First-principles data

NiPt6Ga2 in C2/m by DFT-r2SCAN → states at Fermi level with spin-orbit coupling 0.60 per eV per atom